First-principles data

Ti-decorated Σ3 (111)[1$\bar{1}$0] STGB of BCC W, substitutional solute on the W site, 5.75 atoms nm⁻² by DFT-r2SCAN (remark: the solute's site lies off the boundary plane) -> shortest Ti–W interatomic distance 2.87 angstrom, Bader-analysis charge state of the titanium solute (negative = electrons gained) 1.37 e, additional expansion perpendicular to the boundary plane vs. the clean boundary 0.00 angstrom